Calculated properties

[GGA-PBE] MgZnO2 (space group No. 123) (remark: doubtful: it includes the strain energy of another functional's geometry): E_mix (ref. MgO and ZnO, both Fm-3m) = -6.502 meV atom⁻¹